Simulation summary

Q: What does PBEsol ΔSCF on r2SCAN geometries give for interstitial H in InGaZnO4 in P2/m (Ga and Zn ordered in rows, charge +1, atom: O with 1 H at 0.97 Å, 1 Ga at 1.94 Å and 2 Zn at 2.08 to 2.09 Å, 1.0 Å from the defect) (remark: such values missed their lab check)?
A: The O 1s XPS chemical shift vs. the equivalent site in the defect-free crystal is 2.10 eV and the O 1s core-level binding energy shift relative to the average over O sites in the perfect crystal is 2.19 eV.